When the asymmetric 52.2° grain boundary (5 -11 3)/(-5 -9 7) (Σ31) in bcc W is calculated with DFT-r2SCAN, the largest interstitial void radius (void center to nearest nucleus) is 2.26 Å.

We ran r2SCAN on HSE06 geometries on the Mo_i defect in monoclinic HfO2 (charge -3, spin 1/2, about C1 symmetry, nucleus: O with 4 Hf at 2.17 to 2.28 Å and 1 Mo at 2.23 Å, 2.23 Å from the atom with the most spin) (remark: this charge is never the stable one) and found that its eQV_zz/h at the ¹⁷O nucleus is -1.42 MHz and its atomic spin population (Voronoi partitioning) is 0.029 electrons.

When (2,4-dimethylpentadienyl)(ethylcyclopentadienyl)ruthenium adsorbed on hydroxylated anatase TiO2(001), with 4.7 terminal OH per nm² (molecular adsorbate, areal density 0.78 nm⁻²) is calculated with HSE06-D3//r2SCAN+rVV10 (remark: not checked against measurements; the real surface's reconstruction is left out), the Ead (negative values indicate attraction to the surface) is -1.28 eV.

When an O atom (neighbours Ga at 1.80 Å (which has 4 O), Zn at 1.95 Å (4 O), In at 2.08 Å (3 O); 1.72 Å from the defect) at an O vacancy (charge 0; the missing O was bonded to 3 In and 1 Ga; nearest metals In at 2.2 Å, Ga at 2.2 Å, In at 2.4 Å, In at 2.8 Å and In at 3.0 Å) in a-InGaZnO4 at a low density of 5.53 g/cm³ (convolved with a 1 eV broadening function, energies calibrated on the observed peak of ZnO) is calculated with r2SCAN with half a core hole (remark: not checked against measurements; a learned potential made the glass), the X-ray absorption cross-section σ at O K-edge peak 1 of 2 is 1.27 Mb and the oxygen K-edge photoabsorption cross section at peak 2 of 2 is 0.70 Mb.

When H_O in a stack of (010)-oriented m-ZrO2 between (001)-oriented TiN electrodes with an O excess of 5.5 nm⁻² (2.0 Å from the outermost atomic plane of the electrode at interface 1, coordinated by 1 Ti and 2 Zr, 9.2×10¹³ cm⁻²) is calculated with DFT-HSE06 (remark: one site in one model; the defect moves or rebonds away from this site; includes another atom's leaving its site; includes a wider rearrangement of the stack; not checked against measurements), the formation energy at the Fermi energy of the electrode, using H2 and O2 molecules as chemical potential references is 1.29 eV.

We ran optB88-vdW//rev-vdW-DF2 on the reaction TiF* → Ti* + F* on Al-terminated Al3Ti(110) (remark: this method puts whole depositions too far uphill) and found that its surface reaction energy ΔE, each adsorbate in its own cell is 0.81 eV.

When Nb_Zr point defect in suspended monolayer 1T-ZrSe2 is calculated with DFT-HSE06 (remark: r2SCAN+rVV10 and HSE06 give different structures; such sites, shapes and spins missed their lab check), the Nb–Se bond length to the nearest neighbor (q = +1) is 2.50 Å and the Bader partial charge on the Nb atom, cell charge +1 is 1.88 e.

When near-interface N vacancy in SiO2/GaN(1-100) (0.5 Å into the GaN from interface 1, total charge +1, reaction: the N vacancy + H2 → 2 H on its cations) is calculated with DFT-r2SCAN (remark: one path at one site in one model; the start is hardly a minimum; the reactants have a lower arrangement; the start differs between HSE06 and r2SCAN; only H's modes are counted, with one too many at the saddle; not checked against measurements), the ZPE correction to the forward barrier (H) is 0.001 eV, the zero-point correction to the forward migration or reaction barrier for ²H is 0.001 eV, the zero-point correction to the reverse barrier with hydrogen is 0.027 eV, the zero-point vibrational energy correction to the reverse activation barrier, deuterium isotope is 0.019 eV, the ZPE correction to the reaction energy (H) is -0.026 eV and the difference in zero-point energy between products and reactants, with deuterium is -0.018 eV.

When fluorinated α-Al2O3(0001), with 15.3 bridging F per nm² is calculated with r2SCAN+rVV10 (remark: a thin slab's edges, which may be those of its other face), the VBM energy with respect to the vacuum level is -9.32 eV and the vacuum-aligned conduction band minimum is -1.61 eV.

We ran RPBE on rescaled r2SCAN geometries on an unsupported nanowire of diameter 1.09 nm with its axis along [110], made of Nb (space group Im-3m, No. 229) (periodic cell containing 24 atoms) (remark: not checked against measurements) and found that its formation energy per atom relative to the parent bulk crystal at 0 K is 0.907 eV per atom and its excess energy per unit nominal surface area at 0 K is 2.14 J/m².

When interstitial Fe in 4H-SiC (space group P63mc) (4H polytype, charge -2, no free-carrier scattering, 1e20 defects/cm³) is calculated with PBEsol (partly with r2SCAN force constants) + T-matrix and Boltzmann transport (remark: the same calculation in r2SCAN missed its lab check on dopants that give free carriers; the defect's scattering is probably a little low; from a small supercell, whose images affect the defect strongly), the avg. phonon-defect relaxation rate 1/τ_def (f = 2 THz) is 0.53 ns⁻¹, the avg. phonon-defect relaxation rate 1/τ_def (f = 3 THz) is 3.3 ns⁻¹, the avg. phonon-defect relaxation rate 1/τ_def (f = 4 THz) is 14 ns⁻¹, the avg. phonon-defect relaxation rate 1/τ_def (f = 6 THz) is 150 ns⁻¹, the avg. phonon-defect relaxation rate 1/τ_def (f = 8 THz) is 150 ns⁻¹ and the avg. phonon-defect relaxation rate 1/τ_def (f = 12 THz) is 72 ns⁻¹.

We ran ωB97M-V//PBE0-D3(BJ) on the gas-phase reaction [Mg(nPr)2]2 → 2 Mg(nPr)2 (remark: not checked against measurements) and found that its ΔH_diss at 298 K is 115.2 kJ/mol, its ΔG_rxn at 298 K and 1 bar is 55 kJ/mol, its ΔG_rxn at 500 K and 1 bar is 12 kJ/mol and its ΔG_rxn at 700 K and 1 bar is -30 kJ/mol.

When MoF6 adsorbed on Mo(110) precovered with 14.3 Zn per nm² (1.12 nm² cell) is calculated with r2SCAN+rVV10//rev-vdW-DF2 (remark: the same calculation in rev-vdW-DF2 missed its lab check on clean surfaces), the adsorption energy, with more negative values meaning stronger binding is -2.36 eV and the ΔE_ads relative to the clean surface (positive = weaker adsorption) is 1.01 eV.

When the gas-phase dissociative electron attachment e⁻ + WF6(SMe2) → WF6⁻ + Me2S is calculated with B2GP-PLYP-D3(BJ)//ωB97X-D3(BJ) (remark: not checked against measurements), the 0 K thermochemical limit for the reaction is -2.83 eV.

When the reaction Ir(Cp)* + O* → Ir(cyclo[CCHCHCHCH])* + OH* on Ir(111) is calculated with harmonic transition-state theory on rev-vdW-DF2 (remark: this method missed its lab check on barriers), the log10 k_fwd (s⁻¹ per site, unit coverages) at 200 °C is -6.2, the log10 k_fwd (s⁻¹ per site, unit coverages) at 300 °C is -3.0, the log10 k_fwd (s⁻¹ per site, unit coverages) at 400 °C is -0.7 and the log10(k_rev/s⁻¹) at 300 °C, per site at unit coverages is 5.8.

We ran PBE0-D3(BJ)//ωB97X-D3(BJ) on the unimolecular decomposition of HfCl3(O2CH)(g) to HfCl2(O2CH)(g) and Cl(g) (remark: not checked against measurements) and found that its bond cleavage energy at 0 K is 5.13 eV.